LDA gives Ti3NbAl2C2 [P3m1] a ρ of 4.85 g cm⁻³, a formation energy ΔEcp relative to the most competing phases of -8 meV/atom and a DOS(EF) of 0.35 per eV per atom.

r²SCAN+rVV10 predicts that a neutral I vacancy in CsInI2 [P21/c] has a change in net magnetic moment per vacancy of 1 μ_B.

r²SCAN+rVV10 predicts that the PbSnS2(101) surface [Pmn21] has a surface energy per unit area of 0.45 J/m2.

r²SCAN+rVV10 gives NbHTe2 [R3m] a volume of 20.6 Å³ per atom.

HSEsol gives Ag16In15AsSe16S16 [C2] a magnetic moment per atom of 0.00 Bohr magnetons per atom.

r2SCAN gives TlCuZrSe3 [Cmcm] a ρ of 6.84 g cm⁻³, a formation energy ΔEcp relative to the most competing phases of -20 meV/atom and a cohesive energy (E_coh) of 4.24 eV per atom.

r2SCAN gives RbAgCO3 [Ibca] a ΔEf of -1.41 eV per atom.

HSE06 gives KFeH4P4O14 [P-1] a calculated band gap of 4.41 eV.

r²SCAN+rVV10 gives ScPt2In [Fm-3m] a γ (most stable face and termination) of 1.37 J/m2.

r²SCAN+rVV10 gives YPdGa2 [Cmcm] a shear modulus of elasticity of 58 GPa and a tensile modulus of 148 GPa.

r²SCAN+rVV10 predicts that La5CuBi3 [P63/mcm] has an equilibrium crystal shape (ECS) elongation of 1.03, an equilibrium morphology flatness of 1, a surface area fraction of the dominant form on the equilibrium crystal shape of 41 %, a weighted surface energy γ̄ (Wulff shape) of 0.92 J/m2, an energy of formation for a particle 5 nanometres in size of -0.676 eV per atom and an equilibrium morphology sphericity of 0.96.

r²SCAN+rVV10 gives 6R-CaGe2 [R-3m] a calculated band gap of 0.00 eV.